Formula  System  Method  Remark  Result
reaction Al(C2H5)2(hfac)* → Al(C2H5)(hfac)* + C2H5* on Al/Cu-terminated η2-CuAl(001) (axes b < c < a)  hfac: hexafluoroacetylacetonate  r2SCAN+rVV10//rev-vdW-DF2  this method puts whole depositions too far uphill  ΔE of reaction with adsorbates at infinite separation -0.69 eV
the reaction cyclo[C(CH3)N(CH3)SiN(CH3)]* → SiN(C(CH3)(NCH3))(CH3)* on Ni(111)  -  rev-vdW-DF2  not checked against measurements  ΔE of reaction with adsorbates at infinite separation -0.20 eV
the reaction Al(N(CH3)2)2(Cp)* → Al(N(CH3)2)2* + (Cp)* on Al-terminated D023-ZrAl3(110)  -  optB88-vdW//rev-vdW-DF2  this method puts whole depositions too far uphill  ΔE of reaction with adsorbates at infinite separation -0.15 eV
surface reaction CCCHO_ads → CHCC_ads + O_ads on single-crystal Rh(100)  -  rev-vdW-DF2  not checked against measurements  ΔE of reaction with adsorbates at infinite separation 0.50 eV
amorphous-phase As2Se3  reaction As-Se + HF → As-F + H-Se of one molecule with one As-Se bond, mean from a sample of 3 typical bonds  r2SCAN+rVV10  this method missed its lab check on reaction energies; a learned potential made the glass  E(product) − E(empty glass) − E(free molecule) 0.40 eV
Si(001) 2×1 surface without co-adsorbates  reaction NH2* → NH* + H* (decomposition of an adsorbed fragment; the group's H moves to a surface Si atom that is two bonds from its site, and its N atom bonds to a surface Si atom that is bonded to its site) at the two atoms of one dimer (Si-NH2 and Si-H), periodic surface cell, 2.36 nm²  rev-vdW-DF2//r2SCAN+rVV10  not checked against measurements  energy change of the reaction 0.71 eV; ΔE to the best-site product found -0.10 eV
dimerized Ge(100)-(2×1) with one terminal Ge-H bond per dimer atom  etch step (*Ge)2(*GeH)Ge• + Br2(g) → (*Ge)2(*GeH)GeBr + Br(g) (the dangling bond taking Br from Br2), supercell cross-section 1.28 nm²  RPBE//r2SCAN+rVV10  not checked against measurements; other bonds change too; without the halogen atom's spin-orbit coupling  E_rxn (non-interacting products minus non-interacting reactants) -0.75 eV; adsorbed product complex energy with respect to the isolated reactants -1.63 eV
reaction H2O* + O* → 2 OH* on Al/Co-terminated CoAl(110) precovered with 6.6 AlCl per nm²  cell cross-section 0.91 nm^2  optB88-vdW//rev-vdW-DF2  not checked against measurements; an adsorbed state may be short-lived  ΔE of reaction with adsorbates at infinite separation -0.34 eV
loss of one F atom from adsorbed SiF4 to the surface, forming SiF3* and F*, on Si-terminated Mo5Si3(110)  -  r2SCAN+rVV10//rev-vdW-DF2  not checked against measurements  ΔE of reaction with adsorbates at infinite separation -0.44 eV
a-Si3N4 surface at coverages of 4.3 nm⁻² for NH2 and 4.3 nm⁻² for NH  etch step (*N)2(*NH)Si(NH2) + HF(g) + NH3(g) → (*N)2(*NH)SiF + NH3(g) + NH3(g) (HF replacing NH2, with NH3 as the proton's relay), reacting Si initially has N nearest neighbors at 1.71, 1.71, 1.81 and 1.85 Å and loses its bond to the one at 1.71 Å, 1.16 nm² cell  HSE06-D3(BJ)//r2SCAN+rVV10  not checked against measurements; its edge-sharing tetrahedra may be unusually reactive; one patch of a glass that a learned potential made; one site of one small amorphous model; the surface is metastable, as it has a lower form  E_rxn (non-interacting products minus non-interacting reactants) -0.86 eV; adsorbed product complex energy with respect to the isolated reactants -1.64 eV; energy cost of releasing both volatile products from the surface into the gas phase 0.78 eV
Cl-passivated Ge(001)-(2×1)  reaction SiH3(g) + Cl* → SiH3Cl(g) (abstraction by a radical) at a surface Sn atom next to Ge, periodic surface cell, 2.56 nm²  HSE06-D3(BJ)//r2SCAN+rVV10  not checked against measurements  reaction energy with both reactants and products at infinite separation -1.24 eV; product-complex energy relative to the separated reactants (products adsorbed, not yet desorbed) -1.61 eV; E_des of the gaseous product 0.37 eV
amorphous-phase Ga2O3  reaction Ga-O + H2S → Ga-SH + H-O of one molecule with one Ga-O bond, for one 1.91 Å Ga–O bond chosen for its low-energy transition state, attacked Ga coordinated by 5 O, leaving O by 3 Ga, Ga–O–Ga angles 120° and 121° to that bond  rev-vdW-DF2 on r2SCAN+rVV10 geometries  the same calculation in r2SCAN+rVV10 missed its lab check on reaction energies; a learned potential made the glass; other bonds change too; the search is unsure in glasses with a metal; the attacked bond doesn't fully break  E(product) − E(empty glass) − E(free molecule) 0.57 eV
CH3OH* dissociation to CH3O* + H* on CO/Ru(10-15) with 8.9 CO species/nm²  cell cross-section 1.35 nm^2  r2SCAN+rVV10//rev-vdW-DF2  not checked against measurements; the layer rearranges into a higher form than its reference, and a lower one may exist; the search may have missed a lower arrangement of the layer  ΔE of reaction with adsorbates at infinite separation -0.36 eV
AlH(CH3)2* → Al(CH3)2* + H* on Al-terminated Al3Ti(110) with 17.1 Al/nm² preadsorbed  cell cross-section 1.4 nm^2  r2SCAN+rVV10//rev-vdW-DF2  this method puts whole depositions too far uphill  ΔE of reaction with adsorbates at infinite separation 0.10 eV
the reaction CH2C(O)CHCC* → CH2CCHCC* + O* on Al-terminated NiAl(100)  -  optB88-vdW//rev-vdW-DF2  not checked against measurements  ΔE of reaction with adsorbates at infinite separation -0.31 eV
amorphous CaMgSi2O6  reaction Ca-O + NH3 → Ca-NH2 + H-O of one molecule with one Ca-O bond, at one 2.38 Å bond picked for a low transition state, with the attacked Ca bonded to 5 O, and the leaving O to 1 Si and 3 Ca at angles of 112°, 118° and 136° to the bond  PBE0-D3(BJ) on r2SCAN+rVV10 geometries  the same calculation in r2SCAN+rVV10 missed its lab check on reaction energies; a learned potential made the glass; other bonds change too; the search is unsure in glasses with a metal  E(product) − E(empty glass) − E(free molecule) 0.62 eV
θ-phase TaN(0001) with one monolayer of NH occupying the lattice sites of the next N layer  reaction N-TaCl4* + H → N-TaCl3* + HCl (ligand's removal by a hydrogen atom; following N-H* + TaCl5 → N-TaCl4* + HCl; the grafted Ta is bonded to one N of the surface), periodic surface cell, 0.89 nm²  r2SCAN+rVV10  not checked against measurements; its electronic state is in doubt; other bonds change too  reaction energy with both reactants and products at infinite separation -2.52 eV
reaction Hf(cyclo[CCHCHCHCH])(N(CH3)2)3* → Hf(N(CH3)2)3* + cyclo[CCHCHCHCH]* on Hf/N-terminated HfN(100)  -  r2SCAN+rVV10//rev-vdW-DF2  this method puts whole depositions too far uphill; an adsorbate's ring lies on the surface, and has nearly left its metal  ΔE of reaction with adsorbates at infinite separation 0.51 eV
*SiClCH3 → *SiCH3 + *Cl on the Si/Ti-terminated Ti5Si3(0001) facet  -  r2SCAN+rVV10//rev-vdW-DF2  not checked against measurements; run without spin, with rev-vdW-DF2's change with spin added; the program warned about an electronic state  ΔE of reaction with adsorbates at infinite separation -1.16 eV
amorphous-phase WO3  reaction W-O + H2 → W-H + H-O of one molecule with one W-O bond, at a typical 1.69 Å W–O bond, attacked W bonded to 5 O, leaving O bonded to 1 W  PBE0-D3(BJ) on r2SCAN+rVV10 geometries  the same calculation in r2SCAN+rVV10 missed its lab check on reaction energies; a learned potential made the glass; its cells are open ones, with large voids; the search is unsure in glasses with a metal; reducing the cations instead may be far more favourable; the attacked bond doesn't fully break  E(product) − E(empty glass) − E(free molecule) 0.95 eV
MoOBr4* → MoBr4* + O* on the Mo/Si-terminated (110) surface of tetragonal MoSi2  -  rev-vdW-DF2  this method puts whole depositions too far uphill  ΔE of reaction with adsorbates at infinite separation -0.69 eV
surface reaction CH3CHOH_ads → CH3COH_ads + H_ads on single-crystal Pt(111)  -  optB88-vdW//rev-vdW-DF2  not checked against measurements  ΔE of reaction with adsorbates at infinite separation -0.29 eV
bare bixbyite Y2O3(111)  etch step PF3(g) → F (on 3 Y) + PF2 (on 1 O and 1 Y) (PF3 breaking its P-F bond), 1.94 nm² cell  HSE06-D3(BJ)//r2SCAN+rVV10  not checked against measurements  E_rxn (product minus isolated reactants) -2.97 eV
TiBr4* + SiI3* → TiBr3* + SiBrI3* on Si-terminated C49-phase TiSi2(021), indexed in the a < c < b setting  -  RPBE//rev-vdW-DF2  this method puts whole depositions too far uphill; an adsorbed state has a lower form, perhaps behind a barrier; the surface itself rearranges; an adsorbate has partly split  ΔE of reaction with adsorbates at infinite separation 0.23 eV
splitting of Ir(CO)2* into co-products Ir(CO)* and CO* on the (100) face of iridium  -  RPBE//rev-vdW-DF2  this method puts whole depositions too far uphill  ΔE of reaction with adsorbates at infinite separation -0.19 eV
amorphous-phase In2O3  reaction In-O + H2S → In-SH + H-O of one molecule with one In-O bond, for one representative 2.14 Å In–O bond, attacked In coordinated by 6 O, leaving O by 3 In, at 100° and 118° to the breaking bond  PBE0-D3(BJ) on r2SCAN+rVV10 geometries  the same calculation in r2SCAN+rVV10 missed its lab check on reaction energies; a learned potential made the glass; other bonds change too; the search is unsure in glasses with a metal; the molecule falls apart with no barrier; the attacked bond doesn't fully break  E(product) − E(empty glass) − E(free molecule) 2.17 eV
MgCl2(10-14) surface  ligand transfer Cl* + Zn(C2H5)2 → C2H5* + ZnCl(C2H5), which hands C2H5 to a top Mg atom (originally bonded to 5 Cl), 1.56 nm^2 surface supercell  r2SCAN+rVV10  not checked against measurements; the product has a lower form  energy of the separated products relative to the separated reactants 1.44 eV; desorption energy (E_des) of the gas-phase product 0.90 eV
Si0.5Ge0.5(100)-(2×1):Cl (one Cl per dimer atom)  etch step (*Si)SiCl3 + *Ge-Cl → *Si-*Ge + SiCl4(g), where the two that stay were already bonded before the step (SiCl4 leaving, with a neighbour's Cl; once the site has reacted with 2 Cl2), at the Si initially coordinated to three Cl (2.05, 2.05, 2.06 Å) and one Si (2.46 Å), cleavage of its 2.46 Å bond, 1.22 nm² surface cell  RPBE//r2SCAN+rVV10  not checked against measurements; includes the strain of a crowded layer; may include the relief of strain in an etched pit; one random arrangement of the alloy  ΔE to the adsorbed products, before desorption -1.88 eV
NH3* dissociation to NH2* + H* on CO/Mo(110) with 12.5 CO species/nm²  cell cross-section 1.12 nm^2  optB88-vdW//rev-vdW-DF2  not checked against measurements  ΔE of reaction with adsorbates at infinite separation 0.10 eV
CH3CH(CH3)N* → CH3C(CH3)N* + H* step on a θ-CuAl2(101) slab with mixed Al/Cu termination  -  r2SCAN+rVV10//rev-vdW-DF2  not checked against measurements  ΔE of reaction with adsorbates at infinite separation 0.26 eV
fluorine-passivated α-Al2O3(0001) with 10.2 fluorine atoms per nm²  ligand transfer F* + Ga(CH3)3 → CH3* + GaF(CH3)2, which hands CH3 to a top Al atom (originally bonded to 2 O and 2 F), 1.37 nm^2 surface supercell  rev-vdW-DF2//r2SCAN+rVV10  not checked against measurements; the starting site has a lower form  energy of the separated products relative to the separated reactants 0.26 eV
surface reaction BBr2_ads → BBr_ads + Br_ads on single-crystal W(110)  -  rev-vdW-DF2  not checked against measurements  ΔE of reaction with adsorbates at infinite separation -1.15 eV